DFT results

Mg2NF(001) (I4_1/amd)/Sr2NI(0001) (R-3m) interface by r2SCAN+rVV10 => work of separation 0.189 J/m², shortest distance across 3.16 Å, interface dipole 0.244 eV
bilayer with MgI2 on top of MoS2 by r2SCAN+rVV10 => binding energy 12.4 meV/Å², spacing 3.70 Å, interface dipole -0.0990 eV